First-principles data

NbWS2Se2 (space group P3m1), neutral W interstitial, 48-atom cell, from the pure elements by r2SCAN (remark: doubtful: it includes the strain energy of another functional's geometry) => energy of formation 5.38 eV
VWNb3C5 (space group R3m), neutral point defect Nb_V, supercell size: 40 atoms, reference: pure elements by r2SCAN-L (remark: doubtful: it includes the strain energy of another functional's geometry) => energy of formation -0.40 eV
Ca2Rh3Zn (space group R-3m), neutral Zn-on-Rh antisite, 24-atom cell, from the pure elements by PET-OMAD-S (machine-learned potential) => energy of formation -0.33 eV
GaPtSi (space group P4/nmm), neutral point defect Ga_Si, supercell size: 24 atoms, reference: pure elements by r2SCAN => energy of formation -0.15 eV
MgSc2HfN4 (space group P2/m), neutral Mg vacancy, 32-atom cell, from the pure elements by r2SCAN => energy of formation 6.35 eV
AlGa3NP3 (space group P3m1), neutral point defect Ga_i, supercell size: 32 atoms, reference: pure elements by PBEsol => energy of formation 1.70 eV
HgSn2PbTe4 (space group P2/m), neutral point defect Te_Sn (site 1 of 2), supercell size: 32 atoms, reference: pure elements by r2SCAN => energy of formation 0.79 eV
Sn2CuNi (space group Pmma), neutral point defect V_Ni, supercell size: 32 atoms, reference: pure elements by PBEsol => energy of formation 0.44 eV
Heusler AlCo2Nb (space group Fm-3m), neutral point defect H_i, supercell size: 32 atoms, reference: pure elements by PBEsol => energy of formation 0.36 eV
InNiRhMg (space group F-43m), neutral point defect V_Mg, supercell size: 32 atoms, reference: pure elements by HSE06 (remark: doubtful: it includes the strain energy of another functional's geometry) => energy of formation 2.45 eV
CuIr9V2 (space group P4/mmm), neutral point defect v_Ir (site 3 of 4), supercell size: 48 atoms, reference: pure elements by PBEsol => energy of formation 2.90 eV
AlIn5Sb6 (space group P3m1), neutral point defect Li_i, supercell size: 36 atoms, reference: pure elements by PBEsol (remark: doubtful) => energy of formation -0.31 eV